Computed values

- hexagonal La3CuGeSe7 in P63, hexagonal, neutral copper interstitial, 24-atom cell, chemical potentials of the pure elements: PBE E_form 1.36 eV
- tetragonal Cr-Fe-Ni-Cu compound CrFeNiCu in P4mm, tetragonal, (110) surface, film thickness 6.9 Å: PBEsol (remark: doubtful) magnetization M 0.72 μ_B/atom
- orthorhombic HfZrTi4V2Si8 in Cmmm, orthorhombic: PBE heat of formation -0.43 eV per atom
- rhombohedral ordered W0.5Mo0.5S2 in R3m, rhombohedral, neutral fluorine interstitial, 24-atom cell, chemical potentials of the pure elements: LDA (remark: doubtful: it includes the strain energy of another functional's geometry) E_form -0.50 eV